Within r2SCAN, Ba$_{4}$SnGeBi$_{4}$ (Cm, #8) (ε$_{biax}$ = +2.4% in the (010) plane) is found to have a lattice constant a of 13.52 Å, a lattice constant b of 4.641 Å, a lattice constant c of 13.76 Å, a density of 6.553 g/cm³, a mean distance to the nearest neighbour of 3.142 Å and a shortest distance from Bi to its first shell of neighbours of 2.841 Å.
Within PET-MAD-S 1.6 (machine-learned potential), ScB$_{3}$N$_{4}$ (P$\bar{4}$3m, #215) is found to have a bulk modulus of 255 GPa.
Within AM05, Mo$_{3}$GaC$_{2}$ (P6$_{3}$/mmc, #194) (in the Nb$_{3}$GaC$_{2}$ lattice) is found to have a density of states within about 0.4 eV of the Fermi level of 0.719 states/eV per atom.
NiZn$_{2}$Al (P6$_{3}$/mmc, #194) was studied in OFR2, where its formation energy equals -0.27 eV per atom.